Simulation summary

When the reaction Al(dmae)3* + 3 H* (on O) → Al vacancy holding 3 H + Al(dmae)3(g) (dmae = 2-dimethylaminoethoxide) at a top Al atom (originally bonded to 3 O) on bare (0001) surface of α-Al₂O₃ (cell area 1.37 nm²) is calculated with RPBE//r²SCAN+rVV10 (remark: not checked against measurements; a state may be metastable; crowded by its periodic images), the energy required for desorption of the etch product is 2.49 eV. We ran rev-vdW-DF2//r²SCAN+rVV10 on the reaction Al* + 3 F* → Al vacancy + AlF3(g) at a top Al atom (originally bonded to 6 F) on α-AlF3(01-12) at its sixfold site (1.92 nm² cell) (remark: not checked against measurements) and found that its energy required for desorption of the etch product is 4.82 eV. When the reaction Zr(Me2amd)2* + 2 F* → Zr vacancy + ZrF2(Me2amd)2(g) (Me2amd = N,N'-dimethylacetamidinate) at a top Zr atom (originally bonded to 6 F) on β-ZrF₄ (100) surface (cell area 1.54 nm²) is calculated with rev-vdW-DF2//r²SCAN+rVV10 (remark: not checked against measurements; a state may be metastable), the energy required for desorption of the etch product is 3.12 eV. When the reaction Zn(CO)2* + 2 F* → Zn vacancy + ZnF2(CO)2(g) at a top Zn atom (originally bonded to 4 F and 1 O) on fluorinated (101̄0) facet of wurtzite-phase ZnO carrying 11.9 F per square nanometre (cell area 1.34 nm²) is calculated with rev-vdW-DF2//r²SCAN+rVV10 (remark: not checked against measurements; a state may be metastable; the surface is metastable, as it has a lower form), the energy required for desorption of the etch product is 2.40 eV. When the reaction Hf(py)2* + 4 F* → Hf vacancy + HfF4(py)2(g) (py = pyridine) at a top Hf atom (originally bonded to 5 F and 1 O) on a-HfO₂ with 6.7 F/nm² (cell area 1.19 nm²) is calculated with r²SCAN+rVV10 (remark: not checked against measurements; a state may be metastable; one patch of a glass that a learned potential made; the surface is metastable, as it has a lower form), the energy required for desorption of the etch product is 4.55 eV. When the reaction Hf(NMe2)2* + 2 F* → Hf vacancy + HfF2(NMe2)2(g) at a top Hf atom (originally bonded to already come out onto the surface, 6.3 Å from its site, and has 6 F) on fluorinated m-HfO₂(1̄11) with 18.3 F/nm² (reconstructed surface, 1.31 nm² cell) is calculated with r²SCAN+rVV10 (remark: not checked against measurements; the surface has many rebuilt forms, and lower ones may exist; the surface is metastable, as it has a lower form), the energy required for desorption of the etch product is 3.03 eV. We ran ωB97M-V//r²SCAN+rVV10 on the reaction HfH2* + 2 F* → Hf vacancy + HfH2F2(g) at a top Hf atom (originally bonded to 6 F) on glassy HfF₄ (cell area 1.39 nm²) (remark: not checked against measurements; one site of one small amorphous model) and found that its energy required for desorption of the etch product is 3.15 eV. When the reaction Ga(acac)2* + F* → Ga vacancy + GaF(acac)2(g) at a top Ga atom (originally bonded to 5 F) on fivefold site on the (011̄2) surface of GaF₃ (cell area 2.01 nm²) is calculated with RPBE//r²SCAN+rVV10 (remark: not checked against measurements; a state may be metastable), the energy required for desorption of the etch product is 0.11 eV.